1. tetragonal MnGaSi (space group No. 139): DFT-HSE06 (remark: doubtful: it includes the strain energy of another functional's geometry) enthalpy of formation 0.3 eV per atom
2. corundum-type Ti2O3 (space group R-3c): LAK (remark: doubtful: it includes the strain energy of another functional's geometry) enthalpy of formation -3.2 eV per atom [experimental value: formation enthalpy -1536 kJ/mol (Al2O3 type)]